barium lutetium oxide Ba3Lu2O6 in #64 by r2SCAN => calculated density 7.20 g cm⁻³, energy relative to the most stable decomposition products 16 meV/atom, energy of cohesion 6.16 eV per atom
As4 Cd1 In4 Se1 in #8 by r²SCAN+rVV10 => calculated density 5.59 g cm⁻³, energy relative to the most stable decomposition products 18 meV/atom, energy of cohesion 3.10 eV per atom
PaCF in R-3m by r2SCAN => calculated density 9.84 g cm⁻³, energy relative to the most stable decomposition products -11 meV/atom, energy of cohesion 6.98 eV per atom
Ta6Co7 intermetallic in #166 by r2SCAN => calculated density 13.95 g cm⁻³, energy relative to the most stable decomposition products 55 meV/atom, energy of cohesion 6.35 eV per atom, DOS(EF) 0.78 per eV per atom
YMoN3 in Pna21 by r²SCAN+rVV10 => calculated density 6.25 g cm⁻³, energy relative to the most stable decomposition products 14 meV/atom, energy of cohesion 6.09 eV per atom
DyAuTl2 intermetallic in #139 by r2SCAN => calculated density 13.25 g cm⁻³, energy relative to the most stable decomposition products 61 meV/atom, DOS(EF) 0.46 per eV per atom
Ni2TiO4 in Cmmm by r2SCAN => calculated density 5.27 g cm⁻³, energy relative to the most stable decomposition products 95 meV/atom, energy of cohesion 5.63 eV per atom
Nb2 S1 Te2 in #11 by r2SCAN => calculated density 6.80 g cm⁻³, energy relative to the most stable decomposition products 37 meV/atom, energy of cohesion 4.85 eV per atom, DOS(EF) 0.37 per eV per atom
calcium gadolinium antimonide CaGdSb in #139 by r2SCAN => calculated density 5.74 g cm⁻³, energy relative to the most stable decomposition products 16 meV/atom, energy of cohesion 3.90 eV per atom, DOS(EF) 0.49 per eV per atom
calcium aluminum antimonide Ca3AlSb3 in #62 by r2SCAN => calculated density 4.09 g cm⁻³, energy relative to the most stable decomposition products -16 meV/atom, energy of cohesion 3.52 eV per atom; vs experimental value: density = 4.14 g/cm³ (orthorhombic, calculated from X-ray cell)
yttrium copper silicide YCuSi in #194 by PBEsol => calculated density 5.55 g cm⁻³, energy relative to the most stable decomposition products -45 meV/atom, DOS(EF) 0.44 per eV per atom
copper silicide Cu5Si2 in #63 by r2SCAN => calculated density 7.11 g cm⁻³, energy relative to the most stable decomposition products 117 meV/atom, energy of cohesion 4.07 eV per atom, DOS(EF) 0.33 per eV per atom